At the HSE06 level, Sr2ScRuO6 [C2/m] shows a ΔE_f of -2.63 eV atom⁻¹.
According to LDA, Cd3S2Te [Immm] has a density of electronic states g(E) within roughly 0.2 eV on either side of the Fermi level of 0.157 states/eV per atom.
At the PBEsol level, Ga2Al2N3Sb [Cm] shows a ΔE_f of -0.43 eV atom⁻¹.
According to r2SCAN, rhombohedral Li₄HgP₂ [No. 166] has a cell volume per atom of 18.9 Å³ per atom.